Simulation summary

Crystal; Symmetry; System; Functional; Remark; Nuclear quadrupole coupling constant of ¹⁷O [MHz]; Atomic spin population (Voronoi partitioning) [electrons]
alpha-quartz silica; -; complex of an aluminum atom occupying a silicon lattice site and a missing oxygen atom, charge 0, spin 1/2, about C1 symmetry, nucleus: O with 1 Si at 1.60 Å and 1 Al at 1.68 Å, 3.35 Å from the atom with the most spin; r2SCAN on HSE06 geometries; this charge is never the stable one; -3.49; 0.034
monoclinic HfO2; P21/c; interstitial W, charge +3, spin 1/2, about C1 symmetry, nucleus: O with 3 Hf at 2.12 to 2.40 Å and 1 W at 2.13 Å, 2.13 Å from the atom with the most spin; r2SCAN on HSE06 geometries; -; -3.86; 0.033